{"formula": "monoclinic ErNaO8S2", "sg": "P2_1/m", "xc": "r2SCAN", "E_form [eV/atom]": -2.26}
{"formula": "LiCr2TiO6", "sg": "P1", "xc": "r²SCAN+U", "E_form [eV/atom]": -2.52}
{"formula": "C20H17NO2", "sg": "P1", "xc": "r²SCAN+rVV10", "E_form [eV/atom]": -0.11}
{"formula": "tetragonal AuCa2Ga7", "sg": "P-4m2", "xc": "r2SCAN", "E_form [eV/atom]": -0.47}
{"formula": "rhombohedral CeCr4S8", "sg": "R-3m", "xc": "r2SCAN", "E_form [eV/atom]": -1.24}
{"formula": "Zr5Ru6Al", "sg": "Immm", "xc": "r2SCAN", "E_form [eV/atom]": -0.74}
{"formula": "NiZn3", "sg": "Pm-3m", "xc": "r2SCAN", "E_form [eV/atom]": -0.16}
{"formula": "K2PaPuO6", "sg": "P4/mmm", "xc": "r²SCAN+U", "E_form [eV/atom]": -3.11}
{"formula": "NaCa2PuBr8", "sg": "P2/m", "xc": "r²SCAN+U", "E_form [eV/atom]": -2.10}
{"formula": "rhombohedral LaSc5", "sg": "R32", "xc": "r2SCAN", "E_form [eV/atom]": 0.07}
{"formula": "orthorhombic CoCrIr2", "sg": "Pmm2", "xc": "r2SCAN", "E_form [eV/atom]": -0.07}
{"formula": "Y2BC2", "sg": "I4/mmm", "xc": "r2SCAN", "E_form [eV/atom]": -0.59}
{"formula": "orthorhombic Rb2Cd3(SO4)3(OH)2·2H2O", "sg": "Cmc2_1", "xc": "r2SCAN", "E_form [eV/atom]": -1.50}
{"formula": "monoclinic AgC2K2O6", "sg": "C2/m", "xc": "r2SCAN", "E_form [eV/atom]": -1.50}
{"formula": "hexagonal As2GaTi6", "sg": "P-62m", "xc": "r2SCAN", "E_form [eV/atom]": -0.78}
{"formula": "rhombohedral Cl8PuTlZn2", "sg": "R-3", "xc": "r²SCAN+U", "E_form [eV/atom]": -1.67}
{"formula": "orthorhombic Co2Nb2Ni", "sg": "Immm", "xc": "r2SCAN", "E_form [eV/atom]": -0.03}
{"formula": "monoclinic Ba2CaO6Pu", "sg": "C2/m", "xc": "r²SCAN+U", "E_form [eV/atom]": -3.13, "experimental value": "Ba2CaO6Pu (phase not stated): formation enthalpy -3067.5 kJ/mol (single crystal, 298.15 K)"}
{"formula": "SrPd3Ga4", "sg": "P4/mmm", "xc": "r2SCAN", "E_form [eV/atom]": -0.60}
{"formula": "monoclinic AgAu3Pt", "sg": "C2/c", "xc": "r2SCAN", "E_form [eV/atom]": -0.02}
{"formula": "Y5Rh2Au", "sg": "I4/mcm", "xc": "r2SCAN", "E_form [eV/atom]": -0.74}
{"formula": "Fe3Co4", "sg": "R-3m", "xc": "r2SCAN", "E_form [eV/atom]": -0.17}
{"formula": "monoclinic Br6In3NaTl2", "sg": "C2/m", "xc": "r²SCAN+rVV10", "E_form [eV/atom]": -0.94}
{"formula": "monoclinic SrTe4Y2", "sg": "P2/m", "xc": "r²SCAN+rVV10", "E_form [eV/atom]": -1.77}